Computed values

r2SCAN meta-GGA predicts that the (211) surface of Ta2PtBe2 in P4/mbm has a surface energy per unit area of 2.95 J m⁻².
QSGW predicts that SbO(PO4) in C2/c has a calculated VBM–CBM gap of 7.39 eV.